First-principles data

With SCAN, we obtain for tin incorporated on the antimony sublattice (next to 2 Al and 2 Ga) in orthorhombic In2GaAl2Sb5 (space group Imm2, no. 44) (10% Sn-doped) a calculated largest E_g near the Fermi energy of 0.326 eV and a calculated electronic gap between occupied and empty levels of 0.000 eV. With DFT-PBEsol, we obtain for a neutral missing arsenic atom in cubic Ga4As3P (space group P-43m, no. 215) (supercell size: 32 atoms) an average displacement of first-nearest-neighbor atoms away from the defect site of -0.272 Å and a displacement d_max of the most displaced host atom of 0.289 Å. With DFT-PBE, we obtain for a (11-20)-oriented surface of trigonal GaInAsSb (space group P3m1, no. 156) (slab thickness = 8.7 Å) a calculated lowest direct band-gap energy E_dir of 0.936 eV. With DFT-PBE, we obtain for monoclinic AlGaN2 (space group Cm, no. 8) a cell volume per atom of 11.2 Å3/atom. With DFT (LDA), we obtain for the (100) surface of TiSe (space group Pnma) (12.8 Å film) (remark: doubtful: the cells may differ in a second way, such as a distortion that only some of them made, so their differences needn't come from the stated change) an average DOS within approximately ±0.2 eV of the Fermi level of 0.960 states/eV per atom. Calculations on a neutral missing lithium atom (next to 3 Ge, 4 Hg, 4 Li and 3 Mg) in rhombohedral Li4MgHg2Ge (space group R3m, no. 160) (32-atom host supercell, chemical potentials taken from the elemental phases) with DFT-PBEsol yield a formation energy E_f of 1.02 eV. Calculations on a neutral missing aluminum atom (site 1 of 5) in trigonal TaWAl10 (space group P312, no. 149) (36-atom host supercell, chemical potentials taken from the elemental phases) with DFT (r2SCAN) yield a formation energy E_f of 2.27 eV. With HSEsol, we obtain for NaLiNb2O6 (space group C2/c) a calculated bandgap energy of 5.19 eV. With r²SCAN+rVV10, we obtain for the (100) surface of ZrTi5N6 (space group C2/m) (19.2 Å film) an average DOS within approximately ±0.2 eV of the Fermi level of 0.430 states/eV per atom. Calculations on a sheet of HfSeTe (space group P3m1) (1 layer) with rev-vdW-DF2 yield an average DOS within approximately ±0.2 eV of the Fermi level of 0.203 states/eV per atom. Calculations on the (11-20) surface of MgHgZnS3 (space group P3m1) (6.0 Å film) with DFT-PBEsol yield a valence band maximum below the vacuum level of 5.92 eV. With MACE-MPA-0 (machine-learned potential), we obtain for GaAlSbBi (space group R3m) a lowest Γ-point phonon frequency excluding acoustic modes (imaginary reported as negative) of 47.35 1/cm. With SevenNet-l3i5 (machine-learned potential), we obtain for a (100)-oriented surface of tetragonal Fe2CoNi (space group I4/mmm, no. 139) (slab thickness = 3.6 Å) a specific surface energy of 1.71 J/m². Calculations on a nanosheet of Ga2SeS with PET-OMat-S (machine-learned potential) yield an in-plane ⟨Y_2D⟩ of 67.58 N/m. With WC, we obtain for tantalum incorporated on the molybdenum sublattice (site 3 of 3) in monoclinic W2Mo5 (space group C2/m, no. 12) (1/20 substitution) an average DOS within approximately ±0.4 eV of the Fermi level of 0.566 states/eV per atom. Calculations on a (001)-oriented surface of orthorhombic Hf2TiC3 (space group Immm, no. 71) (slab thickness = 9.6 Å) with PET-OMat-S (machine-learned potential) yield a specific surface energy of 3.11 J/m². With SevenNet-0 (machine-learned potential), we obtain for triclinic Al4B4AsP5Sb2 (space group P1, no. 1) a formation enthalpy of -0.13 eV/atom. With DFT-PBEsol, we obtain for monoclinic ScNbO4 (scandium niobate) (space group Pc, no. 7) a hole conductivity effective mass (directional harmonic mean) of 3.485 m0. With rev-vdW-DF2, we obtain for a (10-10)-oriented surface of trigonal TaMoN2 (space group P-3m1, no. 164) (slab thickness = 5.0 Å) (remark: doubtful) an average DOS within approximately ±0.2 eV of the Fermi level of 0.375 states/eV per atom. With DFT (r2SCAN), we obtain for a sheet of SrPb2Sn3O6 (remark: doubtful) an E_vac − E_CBM of 0.99 eV. With SevenNet-l3i5 (machine-learned potential), we obtain for YVSi2 (space group Pmc21) a formation enthalpy of -0.43 eV/atom. With DFT-PBEsol, we obtain for rhombohedral Si2GeSn (space group R3m, no. 160) (remark: doubtful) an average DOS within approximately ±0.2 eV of the Fermi level of 0.071 states/eV per atom. Calculations on a nanosheet of HfSe2 (hafnium diselenide) (-0.8% in-plane biaxial strain) with DFT-PBEsol yield an E_vac − E_CBM of 5.06 eV. Calculations on monoclinic Sc3In3Y2N8 (space group Pm, no. 6) with PET-OMat-S (machine-learned potential) yield a bulk modulus of 163 GPa.